Computed values

Q: What does HSE06@PBE give for the PbCdSeTe(11-20) surface (space group R3m, no. 160) (6.5 Å film)?
A: The ionization potential is 5.39 eV.

Measurements on SiO2 (amorphous) find an electron affinity of 0.9 eV (300 K, approximate).
Task: estimate the HSE06@PBE result for a (001)-oriented surface of low cristobalite (SiO2) (7.0 Å film).
Answer: electron affinity 3.97 eV